When a neutral scandium antisite on the aluminum site in LaScAl2 [Fm-3m] (32-atom supercell, referenced to the pure elements) is calculated with PBEsol, the defect formation energy is 0.79 eV.
When a carbon dopant on a nitrogen site (site 1 of 4) in ordered Hf0.625Zr0.375N [P2/m] (dopant: C, 12.5%) is calculated with LDA, the electronic DOS in a window of about ±0.4 eV centered on the Fermi energy is 0.278 states/eV per atom.
We ran mBEEF on a (110)-oriented surface of MgPtIn [F-43m] (13.4 Å thick film) (remark: doubtful: it includes the strain energy of another functional's geometry) and found that its surface energy is 0.97 J/m^2.
When ordered Hf1.5Ti1.5Al [Pmmm] is calculated with LDA, the electronic DOS in a window of about ±0.4 eV centered on the Fermi energy is 1.010 states/eV per atom.
When gamma-silicon nitride is calculated with HSE06 (remark: doubtful), the harmonic mean of the directional hole effective masses is 0.721 m_0.
When a (100)-oriented surface of Co2Ni3Al2 [C2/m] (11.2 Å thick film) is calculated with HISS (remark: doubtful: it includes the strain energy of another functional's geometry), the surface energy is 1.80 J/m^2.
When a neutral selenium antisite on the sulfur site (site 3 of 5) in Pb7S5SeTe [Cm] (42-site supercell) is calculated with r2SCAN, the calculated largest spacing between adjacent energy levels near the Fermi level is 0.689 eV and the calculated E_gap (HOMO-LUMO) is 0.689 eV.
When a (110)-oriented surface of V2Mo13 [P-1] (8.3 Å thick film) is calculated with HSE12s, the work function is 3.68 eV.